Crystal	Symmetry	Method	D(EF) [per eV per atom]
Ba12Au6N	R-3	DFT-r2SCAN	0.66
Ti6PdAu	Pm-3	DFT-r2SCAN	0.80
Ta2V4Ga3C3	C2/c	DFT-r2SCAN	0.55
Ca2AuGe	P4/mmm	DFT-r2SCAN	0.37
Sr3Cu2As4	C2/m	DFT-r2SCAN	0.038
Cs4Hg3Br10	I4/mmm	r²SCAN+rVV10	0.085
CmAtO5	C2/c	DFT-r2SCAN	0.043
LiCaSnN	I4mm	DFT-r2SCAN	0.22
Ca2Cu5Al12	R-3m	DFT-r2SCAN	0.33
SrCu3Sb2	C2/m	DFT-r2SCAN	0.24
Ti3InH	Pm-3m	DFT-r2SCAN	0.86
YbMn2Sb2	P-3m1	r²SCAN+rVV10	0.15
ScTi5	P-62m	DFT-r2SCAN	0.80
Zr6MoAg	I4/mmm	DFT-r2SCAN	1.00
Pd21Sn2P6	Fm-3m	DFT-r2SCAN	0.21
LaAu2GaAl	P4/nmm	DFT-r2SCAN	0.53